Simulation summary

melt-quenched amorphous InGaZnO4 (quench rate 270 K/ps), O atom (bonded to 2 In and 2 Zn; to 2 In and 1 Zn without the defect; 2.51 Å from the defect) at interstitial H (charge -1; as H on metal; nearest metals Zn at 1.7 Å, In at 2.0 Å, Zn at 2.1 Å, Ga at 2.7 Å and Ga at 3.4 Å) by DFT (r2SCAN) (remark: such values missed their lab check; a learned potential made the glass; usually not the lowest form at this charge) => quadrupole coupling C_Q of ¹⁷O 2.46 MHz, field-gradient asymmetry η 0.63